First-principles data

With r2SCAN + spin-orbit coupling, we obtain for SrBiO(BO3) (No. 12) a valence-band spin splitting of 0.00 meV, a spin-splitting parameter α of the valence band of 0.00 eV Å, a CB spin splitting of 0.00 meV and a linear spin-splitting coefficient of the conduction band of 0.00 eV Å.

With r2SCAN + spin-orbit coupling, we obtain for TlThCl5 (thallium thorium chloride) (No. 71) a valence-band spin splitting of 0.00 meV, a spin-splitting parameter α of the valence band of 0.00 eV Å, a CB spin splitting of 0.00 meV and a linear spin-splitting coefficient of the conduction band of 0.00 eV Å.